Calculated properties

ωB97M-V/SMD//B3LYP-D4 predicts that the aqueous oxidation of the Si-Si bond of SiH-Si under the dimer of a nine-atom cage cut from Si(100) and capped with H (a cluster model of silicon) by HO2⁻ (microsolvated by 3 additional H2O, c(etchant) = 1 mol/L, oxidation in multiple steps) (remark: this method missed its lab check) has a ΔG of the reactant complex vs. separated reactants (25 °C) of 15.5 kJ/mol, a free energy of the intermediate before bond cleavage with respect to the isolated reactants at 25 °C of 7.9 kJ/mol, a Gibbs energy at 25 °C of the 2nd TS (forming bond Si–O, breaking bonds Si–Si and O–O) minus that of the separated reactants of 45.5 kJ/mol and a relative Gibbs energy of the post-reaction complex (25 °C, separated reactants as zero) of -481.5 kJ/mol.
ωB97M-V/C-PCM//B3LYP-D4 predicts that the HBr-mediated splitting of the Al–O bond in the Al(OH)2(H2O)-OSi(OH)3 cluster model of aluminum silicate in aqueous media (pathway with the new ligand coordinating to the metal first, 3 additional explicit waters, preformed etchant complex at 1 mol/L) (remark: this method missed its lab check; includes the metal's uptake of water; the metal may hold too few waters; forms with a further bridge, which can be much lower, were left out) has a ΔG of the reactant complex vs. separated reactants (25 °C) of -34.9 kJ/mol, a ΔG(separated reactants → TS1) for Al-Br formation with 3 H transfers at 25 °C of 1.1 kJ/mol, a free energy at 25 °C of the intermediate with the bond unbroken and a new non-aqua ligand on the metal centre, relative to the isolated reactants of 2.3 kJ/mol, a G_rel(TS2) at 25 °C (Al–O bond rupture, isolated reactants = 0) of 15.7 kJ/mol and a relative Gibbs energy of the post-reaction complex (25 °C, separated reactants as zero) of 3.6 kJ/mol.
ωB97M-V/C-PCM//B3LYP-D4 gives the aqueous cleavage of the In-O bond of In(OH)2(H2O)-OZn(OH)(H2O)2 (a cluster model of an oxide of In, Ga, Zn or Sn, such as IGZO or ITO) by HF (3 added explicit waters, c(etchant) = 1 mol/L, via initial addition of the new group to the metal) (remark: this method missed its lab check; includes the metal's uptake of water; the metal may hold too few waters; forms with a further bridge, which can be much lower, were left out) a ΔG of the reactant complex vs. separated reactants (25 °C) of -43.2 kJ/mol, a free energy of the In–F bond-forming transition state TS1 relative to the isolated reactants at 25 °C of -0.8 kJ/mol, a G(first intermediate) − G(separated reactants) at 25 °C (intermediate with the bond intact and a new non-water group on the metal) of -56.0 kJ/mol, a ΔG‡ of TS2 (2 H transfers) measured from the separated reactants at 25 °C of -11.6 kJ/mol, a relative free energy of the bond-intact second intermediate bearing a new non-aqua ligand on the metal (25 °C, sum of isolated reactants set to zero) of -18.9 kJ/mol and a Gibbs free energy change from the isolated reactants to transition state 3 (indium–oxygen bond scission) at 25 °C of -10.4 kJ/mol.
ωB97M-V/C-PCM//B3LYP-D4 gives the aqueous cleavage of the Ge-H bond of GeH2(SiH3)-H (a cluster model of SiGe) by F⁻ (3 further explicit waters, etchant at 1 mol/L, direct path with no adduct) (remark: this method missed its lab check) a ΔG of the reactant complex vs. separated reactants (25 °C) of 42.3 kJ/mol, a free energy barrier measured from the isolated reactants at 25 °C for forming Ge–F and breaking Ge–H with H transfer of 178.6 kJ/mol and a relative Gibbs energy of the post-reaction complex (25 °C, separated reactants as zero) of 47.1 kJ/mol.
ωB97M-V/SMD//B3LYP-D4 gives the aqueous cleavage of the Si-O bond of Si(CH3)3-OSi(OH)3 (a cluster model of a silylated oxide or low-k film) by water (helped by H3PO4) (3 extra explicit H2O, [etchant] = 1 M, direct route, no adduct) (remark: this method missed its lab check) a ΔG of the reactant complex vs. separated reactants (25 °C) of 31.6 kJ/mol, a Gibbs free energy of the transition state (Si–O formation, Si–O cleavage and 2 H transfers) relative to the separated reactants at 25 °C of 94.2 kJ/mol and a relative Gibbs energy of the post-reaction complex (25 °C, separated reactants as zero) of 22.9 kJ/mol.
ωB97M-V/SMD//B3LYP-D4 gives Si-Si bond cleavage in SiH(SiH3)2-SiH3 (a cluster model of silicon) by HCl in aqueous solution (1 M pre-complexed etchant, +3 explicit H2O, direct reaction, no adduct formed) (remark: this method missed its lab check) a ΔG of the reactant complex vs. separated reactants (25 °C) of 26.6 kJ/mol, a Gibbs energy of the transition state relative to the separated reactants (Si-Cl forms, Si-Si breaks and H transfer, 25 °C) of 138.6 kJ/mol and a relative Gibbs energy of the post-reaction complex (25 °C, separated reactants as zero) of -22.8 kJ/mol.
ωB97M-V/C-PCM//B3LYP-D4 predicts that the aqueous cleavage of the As-O bond of As(OH)2-OAs(OH)2 (a cluster model of the native oxide of a III-V compound of As) by HF (3 further explicit waters, etchant at 1 mol/L, direct path with no adduct) (remark: this method missed its lab check) has a ΔG of the reactant complex vs. separated reactants (25 °C) of 24.6 kJ/mol, a Gibbs energy at 25 °C of the activated complex (formation of As–F, rupture of As–O, 4 hydrogen transfers) taking the separated reactants as zero of 75.6 kJ/mol and a relative Gibbs energy of the post-reaction complex (25 °C, separated reactants as zero) of 10.6 kJ/mol.
ωB97M-V/SMD//B3LYP-D4 gives neutral Hf–O bond hydrolysis in Hf(OH)3–OHf(OH)3 (HfO2 cluster model) in water (hydrolysis pathway, in pure water, 3 extra water molecules treated explicitly) (remark: this method missed its lab check; includes the metal's uptake of water; the metal may hold too few waters; forms with a further bridge, which can be much lower, were left out) a ΔG of the reactant complex vs. separated reactants (25 °C) of -113.4 kJ/mol, a ΔG‡ (Hf–O cleavage, 25 °C, vs. separated reactants) of -47.6 kJ/mol and a relative Gibbs energy of the post-reaction complex (25 °C, separated reactants as zero) of -67.6 kJ/mol.